## NiAs-type nickel bismuthide, +2% strain applied along the [0001] axis
r2SCAN results
electronic density of states near the Fermi level (within about 0.2 eV): 0.599 states/eV per atom
Fermi-surface average of vF: 6.582 10⁵ m/s
E_strained − E_unstrained: 1.707 meV per atom
uniaxial stress (tension positive): 1.440 GPa

## BaSr₃F₈ in Pm3̄m, cubic
PBEsol results
mh* (harmonic average over directions): 2.941 m₀

## thenardite (Na2SO4) in Fddd, +3% biaxial strain in the (001) plane
r2SCAN results
electron effective mass m*: 0.53 m₀

## diantimony trisulfide (Sb₂S₃) in R3̄m, rhombohedral, +2.4% biaxial strain parallel to (0001), zero out-of-plane strain
PBE+D3(BJ) results
lowest zone-center optical phonon frequency (negative if imaginary): 51.74 1/cm

## Cd₄SeTe₃ in Cm, monoclinic, biaxial ε∥ = +2.4%, (100) plane
mBJ results
calculated electronic band gap: 1.5 eV

## ScAg₂ in I4/mmm, tetragonal, using the ScCu₂ cell parameters
PBE results
ab-plane ρ × λ: 13.73 10⁻¹⁶ Ω m²
ρλ product along [001]: 17.40 10⁻¹⁶ Ω m²

## potassium orthotungstate (K₂WO₄) in C2/m, monoclinic
PBE results
mh* (harmonic average over directions): 3.085 m₀

## CoAuTl₂Al₂ in R3̄m, rhombohedral
PW91 results
electronic density of states near the Fermi level (within about 0.2 eV): 0.564 states/eV per atom

## Mg2GeSiO6 in R3
r2SCAN results
calculated electronic band gap: 5.1 eV

## Mn₂NiS₂Se in P3m1, trigonal
revPBE results
remark: doubtful
electronic density of states near the Fermi level (within about 0.2 eV): 0.426 states/eV per atom
DOS spin polarization near EF: 30.37 %
max. atomic spin moment ms: 4.009 μ_B

## TiSSe in P6̄m2, hexagonal, P6̄m2-type order, 0% pairs of dissimilar atoms
PBEsol results
electronic density of states near the Fermi level (within about 0.4 eV): 0.420 states/eV per atom

## GeSi₃ in R3m, rhombohedral
GW (G₀W₀@PBE) results
calculated electronic band gap: 1.0 eV

## CdHgZn₂S₄ in P3m1, trigonal, biaxial ε∥ = +3%, (0001) plane
r2SCAN results
mh* (harmonic average over directions): 0.457 m₀
E_strained − E_unstrained: 12.86 meV per atom
average in-plane stress (tensile positive): 3.058 GPa

## CdZn₂S₃ in Imm2, orthorhombic, biaxial ε∥ = +1%, (100) plane
PBE results
V/N: 22 Å^3/atom

## Hg2ZnSTe2 in Imm2
PBE results
formation energy from the elements: -0.3 eV per atom

## WMoTe₄ in P6̄m2, hexagonal
rev-vdW-DF2 results
V/N: 25 Å^3/atom